Computed values

Task: estimate the HSE06 hybrid DFT result for La on Hf's site next to interstitial H in monoclinic HfO2 [P21/c] (net spin 1 μB at charge +1 and 0 μB at charge 0, in a metastable form at charge 0) (remark: such values missed their lab check).
Answer: effective mode energy in charge state +1, one-dimensional +1/0 configuration coordinate 25 meV, ΔE_rel at q = 0, initial geometry q = +1 1.54 eV, Huang–Rhys factor S for relaxation in charge state 0 from the geometry of charge state +1 48, effective mode energy in charge state 0, one-dimensional +1/0 configuration coordinate 28 meV and full width at half maximum of the emission band at 0 K for electron capture at charge +1 0.61 eV